Calculated properties

Calculations on MoP(10-10) on top of Pd$_{4}$Se(001) with r2SCAN+rVV10 yield a separation work of 3.78 J/m^2, a shortest distance across the interface of 2.26 Å and a contact potential difference Φ(film) − Φ(substrate) of 0.66 eV.